First-principles data

We ran r2SCAN+U shifted to the HSE06 gap on Ca2O11P3V [P21/c] and found that its onset of direct absorption at 1 per μm is 3.61 eV, its computed onset above band gap is 0.17 eV, its onset of direct absorption at 10 per μm is 6.75 eV, its direct absorption at 589 nm is 0.00 per μm and its efficiency of an ideal solar cell 0.5 μm thick by direct absorption is 0.5 %.
When Ag2Zn3Ga3 [C2/m] is calculated with DFT (r2SCAN), the nearest neighbours (Zn–Zn) is 2.58 Å, the nearest neighbours (Ag–Zn) is 2.62 Å, the nearest neighbours (Ag–Ga) is 2.66 Å and the nearest neighbours (Ga–Ga) is 2.66 Å.